Pb6HgZnSe8 [P2/m], -2.4% biaxial strain in the (001) plane | DFT (PBE) | volume: 29 Å³ per atom